First-principles data

DFT (PBEsol) gives polar orthorhombic (Pca21) HfO2 with Gd on 6.25% of the cation sites and compensating vacancies on 1.56% of the O sites ((001) film at +1% biaxial strain, one quasi-random Hf30Gd2O63 cell, single domain, axis 1 the long one and 3 along the polarization as counted from fluorite) (remark: not checked against measurements) a stiffness coefficient C44 of 83 GPa, a stiffness coefficient C55 of 72 GPa and a stiffness coefficient C66 of 108 GPa.

r2SCAN+rVV10 predicts that Pca2₁ HfO₂ with 12.5% Y on cation sites, compensated by vacancies on 3.12% of O sites ((111)-oriented film, ε = +2% (biaxial), one Hf₂₈Y₄O₆₂ special quasirandom structure, monodomain, x1 along the long cell axis, x3 along P referenced to fluorite) (remark: not checked against measurements) has a stiffness coefficient C44 of 62 GPa, a stiffness coefficient C55 of 53 GPa and a stiffness coefficient C66 of 82 GPa.